DFT results

crystal & case & theory & remark & migration barrier of the pair of substitutional Si and a vacancy on Ir sites (along [-101]) [eV] & migration barrier of the pair of substitutional Si and a vacancy on Ir sites (along [1-21]) [eV] \\
\hline
Si diffusion along the Ir(111)/Ti-terminated TiN(111) coincidence interface & matched at 16:13 surface cells, rotated by 13.9°, TiN strained by 0.8% and 0.8% & r2SCAN & this method missed its lab check; an idealized interface; metastable, as the host can rebuild around the defect & 1.98 & 1.98 \\